Al$_{7}$P$_{2}$As$_{5}$ (R3m, no. 160) by LDA => hole mass (harmonic mean over directions) 0.278 m_e
TaVO$_{5}$ (Cm, no. 8), under uniaxial strain of +3% in the [100] direction by GGA-PBE => hole mass (harmonic mean over directions) 2.460 m_e
Ga$_{2}$Al$_{2}$As$_{3}$Sb (Pm, no. 6) by rSCAN (remark: doubtful) => hole mass (harmonic mean over directions) 0.306 m_e
LaTa$_{3}$O$_{9}$ (C2/m, no. 12), under uniaxial strain of +2% in the [010] direction by GGA-PBEsol (remark: doubtful) => hole mass (harmonic mean over directions) 1.623 m_e
Al2SeS (P-6m2) by PBE+D3(BJ) => hole mass (harmonic mean over directions) 0.509 m_e, shear modulus (Hill average) 19.76 GPa, Young's modulus (Hill average) 49.32 GPa, elastic constant C11 102.2 GPa, elastic constant C12 27.65 GPa
Ca$_{2}$OF$_{2}$ (Cmmm, no. 65), pressure: 1.5 GPa by GLLB-SC (remark: doubtful) => hole mass (harmonic mean over directions) 3.633 m_e
MgNiO2 (R-3m), +2.4% biaxial strain in the (0001) plane, other dimensions held by PW91 (remark: doubtful) => hole mass (harmonic mean over directions) 4.410 m_e
Li2TaAsO6 (R-3), on the lattice of Li2TaNbO6 by PBE+U => hole mass (harmonic mean over directions) 7.297 m_e
CdSiO3 (R32) by WC (remark: doubtful) => hole mass (harmonic mean over directions) 1.305 m_e
ScInN$_{2}$ (C2/m, no. 12) by LDA (remark: doubtful) => hole mass (harmonic mean over directions) 0.588 m_e
Ga$_{2}$AlN$_{3}$ (P3m1, no. 156), pressure: 9 GPa by GGA-PBEsol => hole mass (harmonic mean over directions) 0.642 m_e
MgGeSn$_{4}$O$_{6}$ (P4mm, no. 99) by LDA => hole mass (harmonic mean over directions) 1.659 m_e
BiSc$_{5}$Se$_{2}$Te$_{7}$, two-dimensional structure by GGA-PBEsol => hole mass (harmonic mean over directions) 0.295 m_e
MgSn$_{3}$O$_{4}$ (P4mm, no. 99), in the CdSn$_{3}$O$_{4}$ lattice by r2SCAN+D3(BJ) => hole mass (harmonic mean over directions) 1.166 m_e
Y$_{2}$ScInN$_{4}$ (R3m, no. 160), +2.4% biaxial (11-20) strain at constant perpendicular cell length by GGA-PBEsol => hole mass (harmonic mean over directions) 0.437 m_e, energy relative to the unstrained cell 18.82 meV/atom, mean in-plane stress, positive in tension 9.304 GPa
Sn$_{2}$GeSiO$_{8}$ (I-4, no. 82) by GGA-PBEsol (remark: doubtful) => hole mass (harmonic mean over directions) 8.650 m_e